Calculated properties

W23Rh48Al in Pm, no spin by r²SCAN => E_form -0.28 eV atom⁻¹
P₆Pd₂₀Zn₃ in Fm3̄m, #225 by r²SCAN => E_form -0.48 eV atom⁻¹